DFT results

zinc titanium hydride (ZnTiH6) (space group Fm-3m) by PBEsol (remark: doubtful: the cell is unstable against strain in DFT) → second-order elastic constant C11 118.1 GPa, second-order elastic constant C12 18.05 GPa, second-order elastic constant C44 -11.66 GPa
carbon diselenide (space group P42/mnm), P = 4 GPa by r2SCAN+D3(BJ) → second-order elastic constant C11 28.90 GPa, second-order elastic constant C12 29.24 GPa, second-order elastic constant C13 21.48 GPa, second-order elastic constant C33 38.19 GPa, second-order elastic constant C44 11.07 GPa
platinum cobalt germanide (PtCo3Ge2) (space group P-6m2) by PET-OMat-S (machine-learned potential) → second-order elastic constant C11 202.4 GPa, second-order elastic constant C12 244.3 GPa, second-order elastic constant C13 97.49 GPa, second-order elastic constant C33 247.8 GPa, second-order elastic constant C44 26.91 GPa
Co-Pt-Cd compound Co4Pt5Cd (space group P4/mmm) by PBEsol → second-order elastic constant C11 421.2 GPa, second-order elastic constant C12 103.4 GPa, second-order elastic constant C13 175.4 GPa, second-order elastic constant C33 312.5 GPa, second-order elastic constant C44 104.0 GPa, Poisson's ratio νH in the Hill approximation 0.312
BaBi2S6 (space group P-31m) by MACE-MPA-0 (machine-learned potential) → second-order elastic constant C11 17.01 GPa, second-order elastic constant C12 51.04 GPa, second-order elastic constant C13 17.27 GPa, second-order elastic constant C33 22.00 GPa, second-order elastic constant C44 -22.10 GPa
Rh-Cu-In compound RhCuIn3 (space group I4mm) by PET-OMat-S (machine-learned potential) → second-order elastic constant C11 86.21 GPa, second-order elastic constant C12 60.01 GPa, second-order elastic constant C13 61.69 GPa, second-order elastic constant C33 95.76 GPa, second-order elastic constant C44 -368.7 GPa
Nb-Pd-Ag compound NbPdAg (space group I4mm) by r²SCAN (remark: doubtful: the cell is unstable against strain in DFT) → second-order elastic constant C11 170.1 GPa, second-order elastic constant C12 220.5 GPa, second-order elastic constant C13 142.9 GPa, second-order elastic constant C33 258.5 GPa, second-order elastic constant C44 76.89 GPa
barium magnesium antimonide (Ba2MgSb2) (space group P-3m1) by PET-OMat-S (machine-learned potential) (remark: doubtful: the cell is unstable against strain in DFT) → second-order elastic constant C11 17.70 GPa, second-order elastic constant C12 38.21 GPa, second-order elastic constant C13 13.67 GPa, second-order elastic constant C33 44.52 GPa, second-order elastic constant C44 10.38 GPa
SrCdSSe (space group R3m) by MACE-MPA-0 (machine-learned potential) → second-order elastic constant C11 65.18 GPa, second-order elastic constant C12 50.53 GPa, second-order elastic constant C13 31.45 GPa, second-order elastic constant C33 80.79 GPa, second-order elastic constant C44 10.54 GPa
Pd2AsTe3 (space group P-3m1) by PET-OMat-S (machine-learned potential) → second-order elastic constant C11 74.81 GPa, second-order elastic constant C12 55.51 GPa, second-order elastic constant C13 25.83 GPa, second-order elastic constant C33 47.22 GPa, second-order elastic constant C44 -11.80 GPa
MgSn3C (space group Pm-3m) by PET-MAD-S 1.6 (machine-learned potential) → second-order elastic constant C11 83.74 GPa, second-order elastic constant C12 60.36 GPa, second-order elastic constant C44 -0.23 GPa
ZrMo2Se8 (space group P-3m1) by PET-OMAD-S+D3(BJ) (machine-learned potential) (remark: doubtful: it relaxed to a cell whose proportions differ from the given one's by over 8%) → second-order elastic constant C11 51.97 GPa, second-order elastic constant C12 65.84 GPa, second-order elastic constant C13 24.49 GPa, second-order elastic constant C33 26.86 GPa, second-order elastic constant C44 9.81 GPa
scandium silver vanadium sulfide (Sc3Ag3VS8) (space group R-3m) by PET-OMat-S (machine-learned potential) → second-order elastic constant C11 108.0 GPa, second-order elastic constant C12 41.62 GPa, second-order elastic constant C13 45.64 GPa, second-order elastic constant C33 76.36 GPa, second-order elastic constant C44 -2.59 GPa
lead cadmium telluride (Pb3CdTe4) (space group P-43m) by SevenNet-l3i5 (machine-learned potential) → second-order elastic constant C11 29.89 GPa, second-order elastic constant C12 25.69 GPa, second-order elastic constant C44 -7.59 GPa
Ag-Li-La-Bi compound AgLi2LaBi2 (space group P-3m1), constrained to the NaLi2LaBi2 lattice by PET-OMAD-S (machine-learned potential) → second-order elastic constant C11 53.28 GPa, second-order elastic constant C12 22.41 GPa, second-order elastic constant C13 25.67 GPa, second-order elastic constant C33 40.04 GPa, second-order elastic constant C44 6.86 GPa
Fe-Ir-Cu compound FeIr6Cu (space group P4/mmm) by PBEsol → second-order elastic constant C11 396.6 GPa, second-order elastic constant C12 138.4 GPa, second-order elastic constant C13 147.9 GPa, second-order elastic constant C33 402.0 GPa, second-order elastic constant C44 190.1 GPa, Poisson's ratio νH in the Hill approximation 0.212